Simulation summary

Y2MnCo2Ni (C2/m) was studied in DFT-r2SCAN, where its highest magnetic moment on any atom equals 3.33 μB, its volume magnetization μ_0M equals 0.60 T, its absolute value of the spin polarization at E_F equals 50 % and its ferromagnetic stabilization energy relative to the lowest competing magnetic order equals 24 meV per magnetic atom.

BaThI6 (Pmma) was studied in DFT-r2SCAN, where its E_form equals -1.62 eV per atom.